DFT results

## tetragonal AgCuGa2Se4 in I-4
PBEsol results
enthalpy of formation: -0.4 eV atom⁻¹